Computed values

| crystal | system | theory | remark | ΔE_seg (reference: same defect in bulk CoSi2, negative = segregation favored) [eV] |
|---|---|---|---|---|
| diffusion of the Si vacancy along the coincidence interface of Si-terminated CoSi2(111) with Ru(0001) | coincidence lattice with 7:13 surface cells, θ = 5.2°, ε(Ru) = 2%, 2% | RPBE | the same calculation in r2SCAN missed its lab check; an idealized interface | -0.33 |
| diffusion of the interstitial O along the coincidence interface of Si-terminated CoSi2(111) with β-Si3N4(0001) | 4:1 surface unit cells, twist angle 0°, in-plane strain in Si3N4 of -1.2% and -1.2% | GGA-PBEsol | the same calculation in r2SCAN missed its lab check; an idealized interface; depends on the coverage, as the cell is narrow | -2.16 |